DFT results

With DFT-r2SCAN, we obtain for La$_{3}$CeNd$_{2}$N$_{6}$ (No. 12) an unscreened intraband plasma energy of 2.71 eV, a minimum unscreened plasma energy over polarizations of 2.63 eV, an energy of the lowest plasmon mode of 12.17 eV, an opaque-surface solar absorptance α$_{sol}$ of 71 %, a VLT (10 nm film) of 58 % and a hyperbolic bandwidth of 0.00 eV.
With r2SCAN+rVV10, we obtain for tetragonal Ag4AuTe5 (I4/m) a wavelength of the reflectance dip of 490 nm and a reflectivity at the dip of 12 %.
With DFT-HSE06, we obtain for body-centered tetragonal lithium nitridoborate a calculated E$_{g}$^dir of 4.51 eV and a calculated E$_{g}$^SOC of 4.51 eV.
Calculations on VF$_{5}$ (vanadium(V) fluoride) (No. 62) with r2SCAN+rVV10 yield a minimum V–F interatomic distance of 1.69 Å.
With DFT-r2SCAN, we obtain for Ta$_{2}$Au (No. 136) a 5d-projected local density of states at the Fermi level per eV per tantalum atom of 0.91 and a 5d-projected local density of states at the Fermi level per eV per gold atom of 0.19.
Calculations on Cs$_{2}$IrF$_{6}$ (caesium hexafluoroiridate(IV)) (No. 164) with DFT-r2SCAN yield a minimum Ir–F interatomic distance of 1.95 Å and a minimum Cs–F interatomic distance of 3.15 Å.
With r2SCAN+rVV10, we obtain for H$_{2}$S (hydrogen sulphide) (No. 57) a m$_{e}$*[010] of 0.33 m₀, an electron effective mass m$_{e}$* along the a direction of 0.68 m₀ and a m$_{e}$*[001] of 7.0 m₀.
With r2SCAN+rVV10, we obtain for C$_{28}$H$_{26}$N$_{4}$NiO$_{10}$ (No. 2) a net spin moment of 0.03 μ_B/atom.
Calculations on Cu$_{2}$Mn$_{2}$O$_{7}$ (No. 43) with r2SCAN+U yield an energy above the hull (EAH) of 228 meV/atom and a mass per unit volume of 4.46 g/cm^3.
Calculations on cubic perovskite lanthanum aluminum oxide with r2SCAN+SOC yield an energy separation between the VBM and the split-off band of 0.019 eV, a spin splitting ΔE$_{VB}$ of 0.00 meV, a valence-band spin-splitting constant of 0.00 eV Å, a spin-splitting energy ΔE (CB) of 0.00 meV and a k-linear conduction-band spin-splitting coefficient of 0.00 eV Å.
With DFT-r2SCAN, we obtain for Cr$_{4}$Rh$_{2}$Ir$_{3}$ (No. 12) a DOS at E$_{F}$ with SOC of 0.86 per eV per atom and an E$_{coh}$ with spin-orbit coupling of 5.03 eV atom⁻¹.
Calculations on Ni2IrPd (R-3m) with DFT-r2SCAN yield a DOS(E$_{F}$) of 0.78 per eV per atom.
Calculations on HfBe$_{2}$ (No. 191) with DFT-r2SCAN yield a bare plasma frequency ω$_{pl}$ of 5.59 eV, an rms electron group velocity at E$_{F}$ of 5.63 ×10⁵ m/s, a ρλ of 9.01 ×10⁻¹⁶ Ω m², a min. plasma freq. of 5.18 eV, an ω$_{p}$,max of 6.34 eV and a resistivity–mean free path product along the best axis of 6.99 ×10⁻¹⁶ Ω m².
Calculations on Cs$_{2}$KPaSe$_{4}$ (No. 10) with r2SCAN+rVV10 yield a formation energy per atom of -1.58 eV atom⁻¹.
Calculations on C$_{12}$H$_{9}$I$_{2}$N$_{3}$Pb (No. 9) with r2SCAN+rVV10 shifted to the HSE06 gap yield a calculated onset–gap separation (E$_{onset}$ − E$_{gap}$) of 0.15 eV, an optical absorption edge at 10 μm⁻¹ (direct transitions only) of 2.70 eV, a direct absorption coefficient at 589 nm of 0.00 per μm and a limiting efficiency of a 0.5-micrometre-thick solar cell based on the direct absorption spectrum of 11.1 %.
Calculations on La$_{2}$IrCuSn$_{4}$ (No. 38) with DFT-r2SCAN yield a calculated band gap E$_{g}$ of 0.00 eV.